First-principles data

[PBEsol] PtPdTe4 (P21/c), (010) surface, 13.5 Å film: WF = 4.58 eV